DFT results

[LDA] monoclinic FeCoGa2 (P21): theoretical band gap = 0.00 eV
[GGA-PBEsol] monoclinic ordered Cd0.5Zn0.5WO4 (P2), +3% shear deformation between [001] and [010]: theoretical band gap = 2.88 eV
[HSE06@PBE] monoclinic GeSi2N4 (Pm), -2% [001] uniaxial strain: theoretical band gap = 5.03 eV
[LDA] ZrRuN2 (R-3m), -1% biaxial strain in the (0001) plane: theoretical band gap = 0.19 eV
[HSE] trigonal Li2MnN2 (P-3m1): theoretical band gap = 1.98 eV
[GGA-PBEsol] FeB-type hafnium monosilicide, -1% [100] uniaxial strain: theoretical band gap = 0.00 eV
[GW (G0W0 from PBE)] cubic barium titanium oxide (Pm-3m), at the lattice parameters of PbTiO3: theoretical band gap = 3.23 eV; vs observed: unstrained BaTiO3 (Pm-3m): band gap = 3.41 eV (thermal gap from high-temperature equilibrium conductivity (above 600 C), conductivity minimum vs PO2)
[GGA-PBE] monoclinic NbMoAs4 (Cm): theoretical band gap = 0.00 eV
[HSE06@PBE] AuInCl4 (C2/m): theoretical band gap = 1.98 eV
[GGA-PBEsol] trigonal In2NP (P3m1), +4.5% shear deformation between [1-100] and [0001]: theoretical band gap = 0.00 eV
[LDA (VWN)] HfNb5N6 (P-6m2): theoretical band gap = 0.00 eV
[GGA-PBE] tetragonal GeBiInTe4 (I-4m2), 6 GPa: theoretical band gap = 0.00 eV
[PBE0] orthorhombic antimony(III) sulfide (Pnma), -0.75% [010] uniaxial strain: theoretical band gap = 2.44 eV; vs observed: unstrained Sb2S3 (orthorhombic, Pnma): band gap = 1.7 eV (300 K)
[HSE] cubic aluminium phosphide (Pa-3), at the lattice parameters of AlAs: theoretical band gap = 1.56 eV; vs observed: unstrained AlP (F-43m): band gap = 2.42 eV (298 K)
[optB88-vdW] hexagonal W3ZrS4Se4 (P-6m2), biaxially strained by -1.2% in the (0001) plane: theoretical band gap = 0.00 eV
[HSE06@PBE] tetragonal niobia (I4/mmm), 1.5 GPa: theoretical band gap = 2.92 eV; vs observed: Nb2O5 (phase not stated) at ambient pressure: band gap = 3.4 eV (approximate)